Calculated properties

- Nb2VB3 (I4/mmm): PET-OMat-S (machine-learned potential) (remark: doubtful: the cell and its end members may not have kept one structure) enthalpy of mixing ΔH_mix from the Fm-3m end members VB and NbB 60.07 meV per atom